Calculated properties

Task: estimate the r2SCAN ΔSCF on r2SCAN+rVV10 geometries result for a surface Ir atom (bonded to 9 Ir, and to Al of the adsorbate; level with the adsorbate-free surface's top heavy atom) beside intact adsorbed AlCl3 on bare (111)-oriented iridium surface (adsorbed at an areal density of 0.98/nm²) (remark: its lab check passed, but had no case like this).
Answer: Ir 4f7/2 core-electron binding energy (CEBE) from EF on a scale anchored to one measured line 60.33 eV, Ir 4f7/2 chemical shift referenced to the substrate's own Ir 4f7/2 line -0.48 eV, initial-state part of BE(Ir 4f7/2) − BE(substrate Ir 4f7/2) -0.62 eV and relaxation contribution to the Ir 4f7/2 chemical shift with respect to the substrate peak 0.14 eV